DFT-r2SCAN run on AlZr4C2Se in P-6m2 finished: plasma frequency = 3.01 eV, root-mean-square Fermi velocity = 5.51 ×10⁵ m/s, product of electrical resistivity ρ and carrier mean free path λ = 30.0 ×10⁻¹⁶ Ω m², ħω_p,min = 1.99 eV, largest intraband plasma frequency = 3.41 eV, resistivity–mean free path product along the best axis = 23.5 ×10⁻¹⁶ Ω m²